Simulation summary

Crystal	System	Method	Zn-N distance (bond that the reaction forms) [Å]	Zn-N Mayer bond order (bond that the reaction forms)
product complex of the gas-phase ligand exchange Co(Me-amd)2 + Zn(C2H5)2 → Co(Me-amd)(C2H5) + Zn(Me-amd)(C2H5)	quartet; Me-amd: N,N'-dimethylacetamidinate	ωB97X-D3(BJ)	2.04	0.67